Relaxed structures from a DFT study of SiH3Cl adsorbed on Si-terminated tetragonal MoSi2(112) precovered with 6.5 Br per nm²

They can include metastable forms and reference structures, such as a clean host or a free molecule. Learned potentials proposed many of the starting structures, and made any amorphous part.

A slab (Br8ClH3Mo24Si61), relaxed in rev-vdW-DF2 with the first 48 atoms held:
97
Lattice="12.8556 0 0 -3.222 9.6417 0 0 0 27.5" pbc="T T F"
Si 3.178 3.18 6
Si 9.606 3.18 6
Si -0.039 6.394 6
Si 6.389 6.394 6
Si 3.172 9.608 6
Si 9.6 9.608 6
Si 5.609 2.397 6.673
Si 12.036 2.397 6.673
Si 2.392 5.611 6.673
Si 8.82 5.611 6.673
Si -0.825 8.825 6.673
Si 5.603 8.825 6.673
Mo 1.581 1.583 7.321
Mo 8.009 1.583 7.321
Mo 4.793 4.797 7.321
Mo 11.22 4.797 7.321
Mo 1.576 8.011 7.321
Mo 8.004 8.011 7.321
Si 3.982 0.769 7.968
Si 10.41 0.769 7.968
Si 0.765 3.983 7.968
Si 7.193 3.983 7.968
Si 3.977 7.197 7.968
Si 10.404 7.197 7.968
Si 3.196 3.199 8.641
Si 9.624 3.199 8.641
Si -0.02 6.413 8.641
Si 6.407 6.413 8.641
Si 3.191 9.627 8.641
Si 9.619 9.627 8.641
Mo 5.597 2.385 9.289
Mo 12.024 2.385 9.289
Mo 2.38 5.599 9.289
Mo 8.808 5.599 9.289
Mo -0.836 8.813 9.289
Mo 5.591 8.813 9.289
Si 1.57 1.571 9.937
Si 7.997 1.571 9.937
Si 4.781 4.785 9.937
Si 11.209 4.785 9.937
Si 1.564 7.999 9.937
Si 7.992 7.999 9.937
Si 4 0.787 10.609
Si 10.428 0.787 10.609
Si 0.784 4.001 10.609
Si 7.212 4.001 10.609
Si 3.995 7.215 10.609
Si 10.423 7.215 10.609
Mo 3.207 3.197 11.243
Mo 9.608 3.199 11.242
Mo -0.036 6.407 11.255
Mo 6.409 6.393 11.282
Mo 3.202 9.632 11.253
Mo 9.616 9.608 11.27
Si 2.417 5.606 11.849
Si 5.611 2.4 11.868
Si 12.002 2.399 11.891
Si 8.752 5.66 11.883
Si -0.833 8.819 11.864
Si 5.624 8.834 11.879
Si 8.037 1.623 12.6
Si -1.475 4.742 12.579
Si 1.598 1.57 12.735
Si 4.794 4.778 12.722
Si 1.578 7.999 12.746
Si 8.027 8.018 12.788
Mo 4.011 0.777 13.103
Mo 0.847 4.001 13.12
Mo 3.977 7.223 13.096
Mo 10.432 0.802 13.183
Mo -2.374 7.251 13.226
Mo 7.219 3.936 13.259
Si 3.212 3.145 13.828
Si 0.044 6.342 13.837
Si 6.265 6.636 13.843
Si 3.184 9.585 13.818
Si 9.645 9.573 13.845
Si 9.543 4.866 13.986
Si -0.463 2.243 14.465
Si 5.627 2.262 14.484
Si 9.289 2.605 14.54
Si 2.528 5.598 14.46
Si -0.513 8.742 14.457
Si 5.515 8.958 14.525
Br 6.694 5.209 15.63
Br 9.96 6.381 15.761
Br 5.349 2.171 16.732
Br -0.178 2.459 16.708
Br 2.541 5.604 16.719
Br -0.471 8.762 16.718
H 8.695 9.03 16.738
Br 9.002 2.609 16.784
Br 5.366 8.599 16.762
Si 8.67 9.104 18.227
H 10.826 0.372 18.714
H -2.855 9.489 18.764
Cl 8.259 7.186 18.926

A slab (Br8ClH3Mo24Si61), relaxed in rev-vdW-DF2 with the first 48 atoms held:
97
Lattice="12.8556 0 0 -3.222 9.6417 0 0 0 27.5" pbc="T T F"
Si 3.178 3.18 6
Si 9.606 3.18 6
Si -0.039 6.394 6
Si 6.389 6.394 6
Si 3.172 9.608 6
Si 9.6 9.608 6
Si 5.609 2.397 6.673
Si 12.036 2.397 6.673
Si 2.392 5.611 6.673
Si 8.82 5.611 6.673
Si -0.825 8.825 6.673
Si 5.603 8.825 6.673
Mo 1.581 1.583 7.321
Mo 8.009 1.583 7.321
Mo 4.793 4.797 7.321
Mo 11.22 4.797 7.321
Mo 1.576 8.011 7.321
Mo 8.004 8.011 7.321
Si 3.982 0.769 7.968
Si 10.41 0.769 7.968
Si 0.765 3.983 7.968
Si 7.193 3.983 7.968
Si 3.977 7.197 7.968
Si 10.404 7.197 7.968
Si 3.196 3.199 8.641
Si 9.624 3.199 8.641
Si -0.02 6.413 8.641
Si 6.407 6.413 8.641
Si 3.191 9.627 8.641
Si 9.619 9.627 8.641
Mo 5.597 2.385 9.289
Mo 12.024 2.385 9.289
Mo 2.38 5.599 9.289
Mo 8.808 5.599 9.289
Mo -0.836 8.813 9.289
Mo 5.591 8.813 9.289
Si 1.57 1.571 9.937
Si 7.997 1.571 9.937
Si 4.781 4.785 9.937
Si 11.209 4.785 9.937
Si 1.564 7.999 9.937
Si 7.992 7.999 9.937
Si 4 0.787 10.609
Si 10.428 0.787 10.609
Si 0.784 4.001 10.609
Si 7.212 4.001 10.609
Si 3.995 7.215 10.609
Si 10.423 7.215 10.609
Mo 3.207 3.197 11.243
Mo 9.608 3.199 11.243
Mo -0.036 6.407 11.256
Mo 6.409 6.393 11.281
Mo 3.203 9.632 11.253
Mo 9.616 9.608 11.267
Si 2.417 5.606 11.849
Si 5.611 2.4 11.868
Si 12.003 2.4 11.893
Si 8.753 5.659 11.883
Si -0.833 8.819 11.864
Si 5.625 8.834 11.877
Si 8.038 1.623 12.602
Si -1.475 4.741 12.582
Si 1.597 1.57 12.738
Si 4.793 4.778 12.722
Si 1.578 8 12.747
Si 8.027 8.017 12.785
Mo 4.011 0.777 13.101
Mo 0.848 4.001 13.121
Mo 3.978 7.223 13.097
Mo 10.434 0.801 13.182
Mo -2.376 7.252 13.226
Mo 7.219 3.935 13.26
Si 3.213 3.146 13.829
Si 0.043 6.344 13.839
Si 6.266 6.632 13.842
Si 3.185 9.584 13.818
Si 9.644 9.574 13.838
Si 9.541 4.869 13.989
Si -0.456 2.241 14.475
Si 5.628 2.258 14.483
Si 9.294 2.607 14.538
Si 2.524 5.602 14.461
Si -0.517 8.749 14.458
Si 5.523 8.954 14.517
Br 6.684 5.201 15.634
Br 9.957 6.388 15.771
Br 5.35 2.162 16.731
Br -0.169 2.413 16.709
Br 2.532 5.609 16.72
Br -0.519 8.8 16.709
Br 9.008 2.604 16.783
Br 5.361 8.599 16.765
H 8.687 8.964 17.009
Si 8.336 8.842 18.451
H 7.768 7.496 18.733
H 10.643 0.287 18.88
Cl -2.774 9.019 19.563

A slab (Br8ClH3Mo24Si61), relaxed in rev-vdW-DF2 with the first 48 atoms held:
97
Lattice="12.8556 0 0 -3.222 9.6417 0 0 0 27.5" pbc="T T F"
Si 3.178 3.18 6
Si 9.606 3.18 6
Si -0.039 6.394 6
Si 6.389 6.394 6
Si 3.172 9.608 6
Si 9.6 9.608 6
Si 5.609 2.397 6.673
Si 12.036 2.397 6.673
Si 2.392 5.611 6.673
Si 8.82 5.611 6.673
Si -0.825 8.825 6.673
Si 5.603 8.825 6.673
Mo 1.581 1.583 7.321
Mo 8.009 1.583 7.321
Mo 4.793 4.797 7.321
Mo 11.22 4.797 7.321
Mo 1.576 8.011 7.321
Mo 8.004 8.011 7.321
Si 3.982 0.769 7.968
Si 10.41 0.769 7.968
Si 0.765 3.983 7.968
Si 7.193 3.983 7.968
Si 3.977 7.197 7.968
Si 10.404 7.197 7.968
Si 3.196 3.199 8.641
Si 9.624 3.199 8.641
Si -0.02 6.413 8.641
Si 6.407 6.413 8.641
Si 3.191 9.627 8.641
Si 9.619 9.627 8.641
Mo 5.597 2.385 9.289
Mo 12.024 2.385 9.289
Mo 2.38 5.599 9.289
Mo 8.808 5.599 9.289
Mo -0.836 8.813 9.289
Mo 5.591 8.813 9.289
Si 1.57 1.571 9.937
Si 7.997 1.571 9.937
Si 4.781 4.785 9.937
Si 11.209 4.785 9.937
Si 1.564 7.999 9.937
Si 7.992 7.999 9.937
Si 4 0.787 10.609
Si 10.428 0.787 10.609
Si 0.784 4.001 10.609
Si 7.212 4.001 10.609
Si 3.995 7.215 10.609
Si 10.423 7.215 10.609
Mo 9.608 3.199 11.239
Mo 3.184 3.202 11.266
Mo -0.025 6.388 11.27
Mo 6.409 6.386 11.27
Mo 3.2 9.63 11.254
Mo 9.617 9.618 11.28
Si 11.985 2.417 11.844
Si 5.617 2.397 11.867
Si 2.407 5.61 11.855
Si 8.756 5.657 11.872
Si -0.828 8.822 11.871
Si 5.625 8.82 11.864
Si 8.032 1.611 12.598
Si -1.472 4.746 12.599
Si 1.617 1.568 12.725
Si 4.813 4.777 12.697
Si 1.606 8.008 12.733
Si 8.013 7.995 12.792
Mo 4.02 0.78 13.107
Mo 4.003 7.222 13.093
Mo 10.42 0.798 13.16
Mo 0.848 4.021 13.249
Mo -2.371 7.243 13.214
Mo 7.222 3.933 13.268
Si 3.272 3.127 13.848
Si 0.067 6.387 13.828
Si 6.298 6.591 13.848
Si 3.213 9.555 13.829
Si 9.667 9.495 13.853
Si 9.527 4.885 13.99
Si -0.539 2.067 14.242
Si 5.714 2.191 14.489
Si 9.303 2.617 14.51
Si 2.762 5.503 14.46
Si -0.432 8.702 14.47
Si 5.604 8.901 14.507
Br 6.651 5.155 15.66
Br 9.95 6.394 15.781
Br 0.163 3.377 15.98
Br 5.475 2.075 16.744
Br 2.704 5.645 16.724
Br -0.489 8.784 16.732
H 11.932 0.28 16.793
Br 9.194 2.625 16.785
Br 5.562 8.593 16.767
Si 11.951 0.043 18.265
H 9.033 8.256 18.546
H 10.678 0.463 18.899
Cl 0.606 1.213 19.076

A slab (Br8ClH3Mo24Si61), relaxed in rev-vdW-DF2 with the first 48 atoms held:
97
Lattice="12.8556 0 0 -3.222 9.6417 0 0 0 27.5" pbc="T T F"
Si 3.178 3.18 6
Si 9.606 3.18 6
Si -0.039 6.394 6
Si 6.389 6.394 6
Si 3.172 9.608 6
Si 9.6 9.608 6
Si 5.609 2.397 6.673
Si 12.036 2.397 6.673
Si 2.392 5.611 6.673
Si 8.82 5.611 6.673
Si -0.825 8.825 6.673
Si 5.603 8.825 6.673
Mo 1.581 1.583 7.321
Mo 8.009 1.583 7.321
Mo 4.793 4.797 7.321
Mo 11.22 4.797 7.321
Mo 1.576 8.011 7.321
Mo 8.004 8.011 7.321
Si 3.982 0.769 7.968
Si 10.41 0.769 7.968
Si 0.765 3.983 7.968
Si 7.193 3.983 7.968
Si 3.977 7.197 7.968
Si 10.404 7.197 7.968
Si 3.196 3.199 8.641
Si 9.624 3.199 8.641
Si -0.02 6.413 8.641
Si 6.407 6.413 8.641
Si 3.191 9.627 8.641
Si 9.619 9.627 8.641
Mo 5.597 2.385 9.289
Mo 12.024 2.385 9.289
Mo 2.38 5.599 9.289
Mo 8.808 5.599 9.289
Mo -0.836 8.813 9.289
Mo 5.591 8.813 9.289
Si 1.57 1.571 9.937
Si 7.997 1.571 9.937
Si 4.781 4.785 9.937
Si 11.209 4.785 9.937
Si 1.564 7.999 9.937
Si 7.992 7.999 9.937
Si 4 0.787 10.609
Si 10.428 0.787 10.609
Si 0.784 4.001 10.609
Si 7.212 4.001 10.609
Si 3.995 7.215 10.609
Si 10.423 7.215 10.609
Mo 3.205 3.196 11.244
Mo 9.609 3.2 11.243
Mo -0.036 6.406 11.265
Mo 6.408 6.393 11.275
Mo 3.204 9.632 11.256
Mo 9.617 9.608 11.252
Si 5.61 2.399 11.869
Si 12.007 2.401 11.894
Si 2.414 5.607 11.852
Si 8.754 5.657 11.879
Si -0.831 8.819 11.861
Si 5.625 8.834 11.876
Si 8.041 1.623 12.606
Si -1.479 4.742 12.596
Si 1.597 1.569 12.733
Si 4.791 4.774 12.719
Si 1.579 7.998 12.757
Si 8.017 8.018 12.772
Mo 4.01 0.775 13.103
Mo 0.847 3.998 13.134
Mo 3.985 7.221 13.099
Mo 10.439 0.804 13.172
Mo -2.383 7.259 13.218
Mo 7.217 3.936 13.261
Si 3.218 3.135 13.83
Si 6.274 6.606 13.84
Si 3.2 9.573 13.824
Si 9.639 9.577 13.807
Si 0.04 6.342 13.859
Si 9.524 4.893 13.998
Si -0.44 2.225 14.489
Si 5.654 2.229 14.483
Si 9.309 2.62 14.536
Si 2.56 5.571 14.454
Si -0.539 8.755 14.453
Si 5.579 8.928 14.521
Br 6.642 5.168 15.637
Br 9.821 6.49 15.739
Br -0.196 2.084 16.733
Br 5.379 2.121 16.732
Br 2.715 5.583 16.722
Br -0.579 8.857 16.711
Br 9.029 2.656 16.779
Br 5.622 8.629 16.767
H -0.439 5.386 17.042
Si -0.369 5.463 18.524
H 0.336 6.693 18.971
H 0.265 4.25 19.102
Cl 10.532 5.562 19.227
